Calculated properties

## Cu5Sn (Cmmm), (100) surface, 3.8 Å film
GGA-PBEsol results
density of states within about 0.2 eV of the Fermi energy: 0.336 states/eV per atom

## CaLa2Ni2 (Cmmm), (100) surface, 8.3 Å film
GGA-PBEsol results
remark: doubtful: the cells may differ in a second way, such as a distortion that only some of them made, so their differences needn't come from the stated change
surface energy: 0.85 J/m^2

## YScCS (R3m), (11-20) surface, 5.3 Å film
WC results
ionization potential: 2.89 eV

## Y<sub>3</sub>Ir(010) surface (Pnma), 4.6 Å thick film
r²SCAN results
average nearest-neighbor distance: 2.728 angstrom
geometric slab thickness excluding atomic radii: 3.463 angstrom
smallest interatomic separation: 2.706 angstrom